Computed values

Task: estimate the DFT (PBEsol) result for the scandium indium aluminum sulfide ScInAl2S6 in R3.
Answer: formation energy -1.15 eV per atom

Task: estimate the r2SCAN meta-GGA result for Sb4SeS in Pc (remark: doubtful: it includes the strain energy of another functional's geometry).
Answer: formation energy 0.05 eV per atom

Q: What does MACE-MPA-0 (machine-learned potential) give for NiCu3 intermetallic in P-6m2?
A: The formation energy is 0.02 eV per atom.

Task: estimate the r2SCAN meta-GGA result for TiNbAl6 intermetallic in C2/m (remark: doubtful: it includes the strain energy of another functional's geometry).
Answer: formation energy -0.46 eV per atom